Computed values

[r²SCAN] K3GaWN4 (Pnna, #52): net spin moment = 0.0 μB/atom
[r²SCAN] MgSc2ZrO6 (Ibca, #73): net spin moment = 0.0 μB/atom
[r²SCAN] Cu3TaSe2S2 (Cmm2): net spin moment = 0.0 μB/atom
[r²SCAN+rVV10] Hg11Cd15Te20Se6 (R3m, #160): net spin moment = 0.0 μB/atom
[r²SCAN] NiGa2 (Im-3m, #229): net spin moment = 0.0 μB/atom
[r²SCAN] LuSc2N (P63/mmc): net spin moment = 0.0 μB/atom
[r²SCAN] Ta2WO8 (Cmmm): net spin moment = 0.0 μB/atom
[r²SCAN+rVV10] rubidium perchlorate (RbClO4) (I41/amd, #141): net spin moment = 0.0 μB/atom
[r²SCAN] Hf9Al4C6 (C2/m, #12): net spin moment = 0.0 μB/atom
[r²SCAN+rVV10] Mg3WN4 (Pm, #6): net spin moment = 0.0 μB/atom
[r²SCAN+rVV10] CaHgF4 (P4/mmm, #123): net spin moment = 0.0 μB/atom
[PBEsol] Ti6IrSnO (Pmn21, #31): net spin moment = 0.0 μB/atom